triclinic Cu5S7Si2 [P1], silver at the copper position (site 3 of 3), site fraction 1/10 / vdW-DF2 (remark: doubtful: it includes the strain energy of another functional's geometry) / substitution energy 0.4 eV
orthorhombic C3Si12Sn [Fmm2] / PET-MAD-S 1.6 (machine-learned potential) / atomic volume 16 Å³ per atom
Mg3Ag2Al7 [R-3m] / r²SCAN / electronic DOS in a window of about ±0.4 eV centered on the Fermi energy 0.316 states/eV per atom
PtPd5Ag4 [P4/mmm], neutral Pt vacancy, 40-atom cell / r²SCAN / electronic DOS in a window of about ±0.4 eV centered on the Fermi energy 0.671 states/eV per atom
orthorhombic In3Mg2Y(100) [Cmmm], thickness t = 6.8 Å / PET-OMAD-S (machine-learned potential) / surface energy per unit area 0.8 J/m2
AlGdPd, film, in (10-10) orientation,, thickness ≈ 12 Å, Sc substituted for the outermost Gd / HSE / calculated band-gap energy 0.0 eV
cubic Co4MnY [F-43m], neutral yttrium-on-manganese antisite, 24-atom supercell / HSE / electronic DOS in a window of about ±0.4 eV centered on the Fermi energy 0.352 states/eV per atom / spin polarization near E_F -7.50 % / total magnetic moment per cell 37.21 μ_B / highest spin moment of any atom 4.123 μ_B
trigonal Ge2MgSrZn2 [P-3m1], neutral magnesium-on-germanium antisite, 24-atom supercell / GGA-PBEsol / electronic DOS in a window of about ±0.4 eV centered on the Fermi energy 0.271 states/eV per atom
orthorhombic BrClH4Hg2N2 [Pmm2] / r2SCAN+D3(BJ) / B_0 34 GPa
delafossite CuLaO2, titanium at the copper position, site fraction 1/8 / HISS (remark: doubtful: differences from other cells or methods may come from unequal k-meshes, smearings or other settings) / highest spin moment of any atom 1.340 μ_B
InTe-II, silicon at the indium position, site fraction 1/16 / r²SCAN / substitution energy 1.6 eV
monoclinic ClHK2O(010) [P21/m], thickness t = 8.3 Å / r2SCAN+D3(BJ) / surface energy per unit area 0.4 J/m2